formula, system, method, remark, quadrupole coupling C_Q of ²H [MHz], field-gradient asymmetry η
amorphous InGaZnO4 of low density (4.75 g/cm³), "H atom (neighbours Zn at 1.55 Å (which has 3 O); nearest O at 2.53 and 2.91 Å) at an O vacancy holding one H (charge -1; as H on metal; the missing O was bonded to 2 In and 1 Zn; nearest metals In at 2.1 Å, In at 2.1 Å, Zn at 2.2 Å, Zn at 2.7 Å and Zn at 3.6 Å)", LAK on r²SCAN geometries, "such values missed their lab check, which had only other elements; a learned potential made the glass; metals trap two of the electrons, and in HSE06 such forms are almost never as stable as charge +1", 0.071, 0.06
amorphous In-Ga-Zn oxide (In:Ga:Zn = 2:1:1), "H atom (of a hydroxyl; nearest O at 0.986 and 1.69 Å; its O has In at 2.24 Å (which has 5 O), In at 2.29 Å (6 O), In at 2.31 Å (5 O)) at an O vacancy holding two H (charge +2; as one H on metal and a hydroxyl; the missing O was bonded to 1 In, 1 Ga and 1 Zn; nearest metals Ga at 1.8 Å, Zn at 2.1 Å, In at 2.1 Å, Ga at 3.0 Å and Zn at 3.6 Å)", LAK on r²SCAN geometries, "such values missed their lab check, which had only other elements; a learned potential made the glass; includes a lasting rearrangement of the glass", 0.221, 0.06
amorphous In-Ga-Zn oxide (In:Ga:Zn = 1:1:2), "H atom (of a hydroxyl; nearest O at 0.990 and 1.81 Å; its O has Ga at 1.85 Å (which has 4 O), In at 2.16 Å (5 O)) at interstitial H (charge +1; as a hydroxyl; nearest metals Ga at 2.4 Å, Ga at 2.6 Å, In at 2.8 Å, Zn at 3.1 Å and In at 3.3 Å)", LAK on r²SCAN geometries, "such values missed their lab check, which had only other elements; a learned potential made the glass", 0.218, 0.09
"In-Ga-Zn oxide (amorphous, 2:2:1 metal atomic ratio)", "H atom (of a hydroxyl; nearest O at 0.976 and 2.04 Å; its O has Zn at 2.00 Å (which has 4 O), In at 2.18 Å (6 O)) at interstitial H (charge +1; as a hydroxyl; nearest metals Zn at 2.4 Å, Zn at 2.4 Å, In at 2.7 Å, In at 3.4 Å and Ga at 3.5 Å)", LAK on r²SCAN geometries, "such values missed their lab check, which had only other elements; a learned potential made the glass", 0.264, 0.07
amorphous In-Zn oxide (In:Zn = 5:1), "H atom (neighbours Zn at 1.65 Å (which has 3 O), In at 1.90 Å (4 O); nearest O at 2.49 and 2.53 Å) at interstitial H (charge -1; as H on metal; nearest metals Zn at 1.6 Å, In at 1.9 Å, In at 2.9 Å, Zn at 3.1 Å and In at 3.5 Å)", LAK on r²SCAN geometries, "such values missed their lab check, which had only other elements; a learned potential made the glass; usually not the lowest form at this charge", 0.052, 0.71
"In-Ga-Zn oxide (amorphous, 3:1:1 metal atomic ratio)", "H atom (neighbours Zn at 1.70 Å (which has 3 O), In at 1.88 Å (5 O); nearest O at 2.49 and 2.52 Å) at interstitial H (charge -1; as H on metal; nearest metals Zn at 1.7 Å, In at 1.9 Å, Zn at 2.3 Å, In at 2.7 Å and In at 3.3 Å)", HSE06 on r²SCAN geometries, "such values missed their lab check, which had only other elements; a learned potential made the glass; usually not the lowest form at this charge; includes a lasting rearrangement of the glass", 0.057, 0.42
"In-Ga-Zn oxide (amorphous, 3:1:2 metal atomic ratio)", "H atom (of a hydroxyl; nearest O at 0.967 and 2.26 Å; its O has Zn at 2.01 Å (which has 6 O), In at 2.18 Å (5 O), In at 2.36 Å (6 O)) at interstitial H (charge +1; as a hydroxyl; nearest metals Zn at 2.4 Å, In at 2.5 Å, Ga at 2.6 Å, Ga at 2.9 Å and In at 2.9 Å)", DFT (r2SCAN), "such values missed their lab check, which had only other elements; a learned potential made the glass; includes a lasting rearrangement of the glass", 0.298, 0.05
amorphous In-Ga-Zn oxide (In:Ga:Zn = 2:1:2), "H atom (of a hydroxyl; nearest O at 0.971 and 2.15 Å; its O has Ga at 2.02 Å (which has 5 O), Ga at 2.02 Å (5 O), Zn at 2.29 Å (5 O)) at interstitial H (charge -1; as a hydroxyl; nearest metals Ga at 2.5 Å, Ga at 2.6 Å, Zn at 2.7 Å, Zn at 2.7 Å and Zn at 3.0 Å)", LAK on r²SCAN geometries, "such values missed their lab check, which had only other elements; a learned potential made the glass; it may ionize in a larger cell; metals trap two of the electrons, and in HSE06 such forms are almost never as stable as charge +1; includes a lasting rearrangement of the glass", 0.279, 0.07